DFT results

| formula | system | functional | remark | result |
|---|---|---|---|---|
| wurtzite AlN | H(N) center, N_defect = 1e20 cm^-3, charge state +2, free-carrier scattering omitted | r²SCAN + T-matrix and Boltzmann transport | this method missed its lab check on dopants that give free carriers; the defect's scattering is probably a little low | mode-averaged phonon-defect scattering rate at 2 THz with only the interatomic force constants (IFCs) perturbed 0.47 ns⁻¹; mode-averaged phonon-defect scattering rate at 3 THz with only the interatomic force constants (IFCs) perturbed 3.5 ns⁻¹; mode-averaged phonon-defect scattering rate at 4 THz with only the interatomic force constants (IFCs) perturbed 92 ns⁻¹; mode-averaged phonon-defect scattering rate at 6 THz with only the interatomic force constants (IFCs) perturbed 140 ns⁻¹; mode-averaged phonon-defect scattering rate at 8 THz with only the interatomic force constants (IFCs) perturbed 120 ns⁻¹; mode-averaged phonon-defect scattering rate at 12 THz with only the interatomic force constants (IFCs) perturbed 110 ns⁻¹ |
| the aqueous cleavage of the Si-Ge bond of SiH2(OH)-GeH3 (a cluster model of SiGe) by HF | 3 further explicit waters, etchant at 1 mol/L, associative path | LC-ωPBE-D3(BJ)/SMD//B3LYP-D4 | this method missed its lab check; ωB97M-V's barriers for Ge and SiGe are far above those from measured etch rates | free energy of activation ΔG_act (25 °C, max. rise from reactants or any prior minimum) 81.9 kJ/mol; log10 of the Eyring rate constant per bond (s⁻¹) at 25 °C and 1 M etchant -1.6 |
| gas-phase dissociative electron attachment e⁻ + AlMe2(OAc) → AlMe2⁻ + OAc | - | ωB97M-V//ωB97X-D3(BJ) | not checked against measurements | Eth (thermochemical, 0 K) 5.23 eV |
| bare amorphous InGaZnO4 substrate | F atom (bonded to Ga of the surface; F-surface Ga 1.86 Å) of reacted NF3 (split into NO (with O from the slab, on O), F (on In and Zn) and 2 × F (on Ga)), θ = 0.86 nm⁻² | HSE06 ΔSCF on r²SCAN+rVV10 geometries | not checked against measurements; one small patch, and a learned potential made the glass; other products may be lower | F 1s binding energy shift relative to F bonded to N in gas-phase NF3 -4.73 eV |